LDA gives WP [P-6m2] a ΔH_f of -0.51 eV/atom.
PW91 gives Na2Mg2CSe [Pmm2] a ΔH_f of -0.12 eV/atom.
PET-OMAD-S (machine-learned potential) gives tetragonal TiZr₃N₄ [I4/mmm, tetragonal] a ΔH_f of -1.92 eV/atom.
PBEsol gives FeSi-type OsSi [P213] a ΔH_f of -0.40 eV/atom. When it is measured, the formation enthalpy is -65.2 kJ/mol, or -0.338 eV/atom (298 K).
PBE gives ZrTiN2 [C2] (remark: doubtful: it includes the strain energy of another functional's geometry) a ΔH_f of -1.69 eV/atom.
PBEsol gives tetragonal InMg₂Sr [P4/mmm, tetragonal] a ΔH_f of -0.11 eV/atom.
LDA predicts that rhombohedral CuMgO₂ [R3̄m, rhombohedral] (remark: doubtful: it includes the strain energy of another functional's geometry) has a ΔH_f of -1.81 eV/atom.
PBEsol gives Ag6CSe [P-6m2] a ΔH_f of 0.68 eV/atom.
optB88-vdW predicts that rhombohedral Ge₂BiSbSe₅ [R3m, rhombohedral] has a ΔH_f of -0.28 eV/atom.
PBE gives rhombohedral TaNa₂NO₆ [R32, rhombohedral] (remark: doubtful: it includes the strain energy of another functional's geometry) a ΔH_f of -1.32 eV/atom.
r2SCAN gives rhombohedral SiC [R3m, rhombohedral] (remark: doubtful: it includes the strain energy of another functional's geometry) a ΔH_f of 0.53 eV/atom. In the lab, SiC (phase not stated) shows a formation enthalpy of -0.325 eV/atom (298 K).
PET-OMat-S (machine-learned potential) predicts that trigonal VWS₂Se₂ [P3m1, trigonal] (remark: doubtful: it includes the strain energy of another functional's geometry) has a ΔH_f of -0.73 eV/atom.
SCAN gives orthorhombic B₃P₂N [Cmc2₁, orthorhombic] (remark: doubtful: it includes the strain energy of another functional's geometry) a ΔH_f of -0.49 eV/atom.
PBE gives orthorhombic Pb₂O₃ [Cmcm, orthorhombic] (remark: doubtful: it includes the strain energy of another functional's geometry) a ΔH_f of -0.94 eV/atom. Experiment gives Pb2O3 (P21/c) a formation enthalpy of -491.7 kJ/mol (298 K).
r2SCAN predicts that trigonal ZnMgSSe [P3m1, trigonal] (remark: doubtful: it includes the strain energy of another functional's geometry) has a ΔH_f of -1.25 eV/atom.
PBE+D3(BJ) predicts that Mo3ReS8 [P-6m2] has a ΔH_f of -0.86 eV/atom.